Simulation summary

DFT-HSE06 run on Fr2CuAgO4 (space group Amm2), +3% uniaxial strain along [100], other dimensions held finished: calculated minimum direct energy gap = 3.019 eV, strain energy = 9.763 meV per atom, σ_uniaxial (tensile > 0) = 4.174 GPa
vdW-DF2 run on CsLi2SeCl (space group I4mm) finished: calculated minimum direct energy gap = 3.021 eV
GW (G0W0@r2SCAN) run on MgAg2GeS4 (space group I-42m) finished: calculated minimum direct energy gap = 2.166 eV
DFT-r2SCAN run on KLi2Sb (space group Amm2) finished: calculated minimum direct energy gap = 1.103 eV
DFT-HSE06 run on B1 BaO finished: calculated minimum direct energy gap = 3.322 eV [experiment: smallest direct gap = 3.98 eV (NaCl type, single crystal, 2 K, direct gap at X point)]
DFT-HSE06 run on 15R-SiC (space group R3m), +1.6% uniaxial deformation along [11-20] finished: calculated minimum direct energy gap = 4.240 eV, strain energy = 3.968 meV per atom, σ_uniaxial (tensile > 0) = 7.650 GPa [experiment: unstrained SiC (3C, F-43m): smallest direct gap = 6.0 eV (298 K)]
DFT (LDA) run on Ge3Si5 (space group R3m) finished: calculated minimum direct energy gap = 0.743 eV
SCAN run on InAlMo2O8 (space group P-3m1) finished: calculated minimum direct energy gap = 3.433 eV
DFT-HSE06 run on InGaZnO4 (space group R3m), -3% uniaxial deformation along [11-20] finished: calculated minimum direct energy gap = 2.977 eV, strain energy = 6.116 meV per atom, σ_uniaxial (tensile > 0) = -5.665 GPa [experiment: unstrained InGaZnO4 (R-3m): band gap = 3.5 eV (single crystal)]
DFT-HSE06 run on AuRhS2 (space group R-3m) finished: calculated minimum direct energy gap = 2.432 eV
DFT (LDA) run on MgZrN2 (space group I41/amd) finished: calculated minimum direct energy gap = 0.475 eV
rMGGAC run on Cd2ZnTe3 (space group P3m1) finished: calculated minimum direct energy gap = 2.008 eV
RS-DDH run on CsBrF2 (space group R-3m) finished: calculated minimum direct energy gap = 6.905 eV
r2SCAN0+SOC run on BaSrHgP2 (space group Cmc2_1) finished: calculated minimum direct energy gap = 1.807 eV
MN15-L run on MgHgSi2P4 (space group I-4) finished: calculated minimum direct energy gap = 1.905 eV
DFT-HSE06 run on Ba2SrAs2 (space group P-3m1) finished: calculated minimum direct energy gap = 1.220 eV, directionally averaged hole effective mass (harmonic mean) = 0.393 mₑ